First-principles data

[DFT-r2SCAN] LiIrS2 (R-3m): net spin moment = 0.00 Bohr magnetons per atom
[DFT-r2SCAN] AlCoTh (#12): net spin moment = 0.00 Bohr magnetons per atom
[r²SCAN+D4] BrFGe (#14): net spin moment = 0.00 Bohr magnetons per atom
[r²SCAN+rVV10] B2Li2S5 (#63): net spin moment = 0.00 Bohr magnetons per atom